Calculated properties

With DFT-PBEsol, we obtain for Ga2B4As3Sb3 [P3m1, no. 156] a bulk modulus K of 93 GPa.
With DFT (r2SCAN), we obtain for TlInSeI6 [I-4] a ⟨ε∞⟩ of 8.058 and an isotropically averaged refractive index n(λ → ∞) of 2.839.
With r2SCAN+D3(BJ), we obtain for SnTiS2Te2 [P3m1, no. 156] a lowest Γ-point phonon frequency excluding acoustic modes (imaginary reported as negative) of 19.04 cm^-1.
Calculations on NiPd4 [I4/mmm, no. 139] (uniaxially strained by -1% along [110]) with DFT-PBEsol yield a D(E) averaged from about 0.2 eV below to about 0.2 eV above EF of 1.620 states/eV per atom, a spin polarization near EF of -42.54 %, a maximum site-projected spin moment of 0.921 μ_B, an E(ε) − E(0) of 0.547 meV/atom and a σ (uniaxial, tension positive) of -1.269 GPa.